First-principles data

Q: What does r²SCAN+rVV10 give for tetragonal CdMnSe$_{2}$ in I-42d, tetragonal?
A: The share of Se p in the valence edge is 66 %.